Calculated properties

learned potential, on a structure that it relaxed and DFT didn't predicts that a (100)-oriented Pd$_2$Cu$_9$Au$_2$Zn$_3$Sb$_2$ surface (No. 139) (slab: large) has an E$_{ads}$(S) from an ML potential on its own relaxed geometry without DFT relaxation of -1.90 eV.
learned potential, on a structure that it relaxed and DFT didn't gives a (0001)-oriented YAlTe surface (No. 164) (slab: large) an E$_{ads}$(S) from an ML potential on its own relaxed geometry without DFT relaxation of -0.80 eV and an E$_{ads}$(H) − E$_{ads}$(S) from an MLIP (MLIP-relaxed structure, no DFT relaxation) of 0.57 eV.